Q: What does r²SCAN-D4/SMD//B3LYP-D4 give for aqueous-phase Si–N bond breaking by H$_2$SO$_4$ in silicon nitride modeled by the Si(NH$_2$)$_2$(OH)-NHSiH$_3$ cluster (microsolvated by 3 additional H2O, c(preassociated etchant) = 1 mol/L, associative path) (remark: this method missed its lab check)?
A: The relative free energy ΔG of the adduct INT3 at 25 °C with the separated reactants as reference is -90.9 kJ/mol, the ΔG(separated reactants → adduct Int4) at 25 °C is -77.9 kJ/mol, the Gibbs energy of the fifth transition state relative to the separated reactants (Si-O forms, 25 °C) is -50.2 kJ/mol, the relative Gibbs energy of intermediate 5 (adduct, 25 °C, separated reactants = 0) is -100.4 kJ/mol, the TS6 Gibbs energy vs. free reactants (Si-N bond rupture, 25 °C) is -79.5 kJ/mol and the G$_{rel}$ of the product complex (25 °C, reference: infinitely separated reactants) is -114.9 kJ/mol.

Q: What does LAK on r²SCAN geometries give for C2/m β-Ga$_2$O$_3$ with 8.33% Mo-for-Ga substitution (3.2×10²¹ dopants per cm³) (ordered neutral dopants, site CN = 6 (O neighbors), undoped-host lattice (r2SCAN), w/o SOC) (remark: not checked against measurements)?
A: The mean energy of the majority-spin Mo d level in the conduction band (above the valence band edge) is 6.96 eV, the bottom of the majority-spin Mo d level in the conduction band (above the valence band edge) is 5.99 eV, the top of the majority-spin Mo d level in the conduction band (above the valence band edge) is 8.30 eV, the filling of the majority-spin Mo d level in the conduction band is 0.0 % and the share on Mo of the majority-spin Mo d level in the conduction band is 40 %.

Task: estimate the r²SCAN+rVV10 result for atomic Cl adsorbed on α-cristobalite SiO2(101) with 4.9 OCH3 per nm² (at an adsorbate coverage of 0.61 per square nanometre) (remark: at best metastable, as a reacted form is lower in r2SCAN+rVV10).
Answer: total Bader charge summed over the adsorbate atoms, net of nuclear charge -0.40 e, adsorption-induced vacuum level shift 0.41 eV and magnitude of the net Hirshfeld spin moment on the adsorbate 0.37 μB

Q: What does rev-vdW-DF2 give for a bilayer of α-In2Se3-type Ga2Se3 (fourfold side down) in AbBcA BcCaB stacking (sites lettered from the bottom, anions in capitals) (remark: not checked against measurements; rough, as the gap is nearly or fully closed)?
A: The electrostatic potential difference (vacuum above minus vacuum below) is -1967.0 mV, the rigid-layer shear mode frequency is 13.8 1/cm and the ω$_{LBM}$ (rigid layers) is 22.1 1/cm.

Task: estimate the r2SCAN meta-GGA result for monoclinic HfTe$_3$ (P2$_1$/m, no. 11) (r2SCAN cell and atomic positions, with c > a > b) (remark: without dispersion, so weakly bound layers or chains may lie too far apart).
Answer: product of bulk resistivity and electron mean free path ρ$_{0λ}$ (constant λ, conductivity averaged over directions) 32.9 ×10⁻¹⁶ Ω m²

Q: What does ωB97M-V/SMD//B3LYP-D4 with no outer waters give for the aqueous conversion of [Zn(P2O7)(H2O)4]²⁻ (octahedral, singlet, ligand bound by 2 phosphoryl O) to [Zn(P2O7)(H2O)5]²⁻ (octahedral, singlet, ligand bound by 1 phosphoryl O) (balanced by liquid water; ligand, in any protonation state: pyrophosphate) (remark: not checked against measurements)?
A: The standard-state Gibbs free energy change (25 °C) is 28.9 kJ/mol.

Task: estimate the B2GP-PLYP-D3(BJ)//ωB97X-D3(BJ) result for gaseous AlF3(CO) (name: carbonyltrifluoroaluminium) (remark: not checked against measurements; DFT may falsely share the charge between the ion's pieces).
Answer: adiabatic ionization energy (AIE) with the cation as a loose complex of fragments 12.85 eV

Task: estimate the PBEsol on r²SCAN geometries result for Mo_Ta substitutional defect in amorphous Ta$_{50}$N$_{32}$O$_{18}$ (sample mean, one value per site) (remark: not checked against measurements; a learned potential made the glass).
Answer: substitutional formation energy referenced to bulk Mo and bulk Ta 0.70 eV

Q: What does r²SCAN + T-matrix and Boltzmann transport give for Fe on Si's site in 4H-SiC (P63mc) (4H polytype, hexagonal (h) Si site, charge +1, 1 unpaired electron, no free-carrier scattering, averaged over directions) (remark: this method missed its lab check on dopants that give free carriers; the defect's scattering is probably a little low; leaves out scattering by the defect's spin or reorientation)?
A: The defect concentration giving Δκ$_L$/κ$_L$,0 = −10% at 300 K is 6.7e+18 cm⁻³ and the defect concentration giving Δκ$_L$/κ$_L$,0 = −50% at 300 K is 1.4e+20 cm⁻³.

Q: What does r²SCAN on r²SCAN+rVV10 geometries give for a Hf atom (bonded to 4 Cl, and to 3 N of the surface) of intact adsorbed HfCl4 on clean (0001) surface of β-Si$_3$N$_4$ (surface concentration Γ = 0.67 nm⁻²) (remark: the surface is metastable, as it has a lower form; partly dissociated, with a bond stretched by over 18%)?
A: The ground-state q$_{Bader}$(Hf) is 2.42 e.

Task: estimate the transition-state theory with Eckart tunneling on r²SCAN-D4//ωB97X-D3(BJ) result for the gas-phase abstraction Rh(C2H4)2(acac) + CH3 → Rh(CH3C(O)CHC(CH2)O)(C2H4)2 + CH4 (acac: acetylacetonate) (remark: not checked against measurements).
Answer: log10 of the bimolecular rate constant in cm³/(molecule·s) at 100 °C (high-pressure limit) -15.1, log10 of the bimolecular rate constant in cm³/(molecule·s) at 200 °C (high-pressure limit) -14.7, log10 of the bimolecular rate constant in cm³/(molecule·s) at 300 °C (high-pressure limit) -14.3 and log10 of the bimolecular rate constant in cm³/(molecule·s) at 400 °C (high-pressure limit) -14.0

Task: estimate the transition-state theory on r²SCAN+rVV10 result for the reaction [C4H10O3P]H* + Hf(NEtMe)4 → [C4H10O3P]Hf(NEtMe)3* + HNEtMe (Hf(NEtMe)4 = tetrakis(ethylmethylamido)hafnium) at a full inhibitor layer of butylphosphonic acid (bound by BuPO3H2 → PC4H10O3* + ½ H2; 5.7 per nm²) on clean ruthenium (0001) surface (lateral cell area 1.57 nm², under 10 Pa of gas) (remark: not checked against measurements; a lower path may exist; from a constrained structure, not a true saddle; the reference layer relaxed to a lower form; with estimated vibrations).
Answer: k$_B$ T² d ln k/dT for the reaction from the adsorbed state at 250 °C 6.78 eV, log10(ν / s⁻¹) of the reaction out of the adsorbed state at 250 °C 9.7, log10 of the surface reaction rate constant relative to the adsorbed state, k in s⁻¹, T = 250 °C -55.5 and log10 of the reaction probability per surface collision at 250 °C -69.5

Q: What does TASK give for an O vacancy close to the interface between SiO$_2$ and the underlying Si$_3$N$_4$ (at a depth of 0.4 Å in amorphous SiO$_2$ from interface 1, 2-fold coordinated by Si) (remark: one site in one model; shallow levels aren't counted; the carrier is trapped on other atoms nearby)?
A: The lowest-formation-energy charge state with the Fermi level at the valence band edge of amorphous Si$_3$N$_4$ is 0.00 e and the q(E$_F$ = E$_{CBM}$), a-Si$_3$N$_4$ is -2 e.

Task: estimate the binary-encounter-Bethe (BEB) theory on Hartree-Fock orbitals with an ωB97M-V threshold result for gaseous Si(SiH3)Cl3 (name: trichloro(silyl)silane) (remark: not checked against measurements).
Answer: total electron-impact ionization cross section at 100 eV 14.9 Å², total electron-impact ionization cross section at 200 eV 11.4 Å², total electron-impact ionization cross section at 500 eV 6.45 Å² and total electron-impact ionization cross section at 1000 eV 3.85 Å²

Task: estimate the r²SCAN+rVV10 result for a surface Rh atom (bonded to H and 9 Rh, and to Si of the adsorbate; 0.1 Å above the adsorbate-free surface's top heavy atom; one of 3 alike) beside reacted SiH3Cl (split into ClSi (on Rh) and 3 × H (on Rh)) on adsorbate-free Rh(111) (surface concentration Γ = 1.01 nm⁻²) (remark: other products may be lower).
Answer: Rh–H bond length 1.77 Å, shortest Rh-Rh bond distance 2.67 Å, longest Rh–Rh bond length 2.76 Å and surface–adsorbate Rh–Si bond length 2.27 Å

Q: What does PBE0-D3(BJ)/SMD//B3LYP-D4 with no outer waters give for the aqueous-phase complex formation equilibrium [Ga(H$_2$O)$_6$]³⁺ + H$_2$PO$_4$⁻ ⇄ [Ga(H$_2$PO$_4$)(H$_2$O)$_5$]²⁺ + H$_2$O (ligand, in any protonation state: phosphate) (remark: the same calculation in ωB97M-V/SMD missed its lab check; the method's mean absolute error on like measurements is 8.8 log units)?
A: The log10 of the association constant at 25 °C is 11.9.